Simulation summary

According to r2SCAN meta-GGA, monoclinic As1 Au1 Pd4 in #12 has a volume of 15.7 Å^3/atom.
According to r2SCAN meta-GGA, tetragonal Ca2 Ge3 Sn1 Zn4 in #115 has a volume of 20.1 Å^3/atom.
According to r2SCAN+rVV10, MnSnSe4 in P2/m has a volume of 24.1 Å^3/atom.
At the r2SCAN meta-GGA level, orthorhombic Rh6 Sc5 Sn1 in #71 shows a volume of 16.5 Å^3/atom.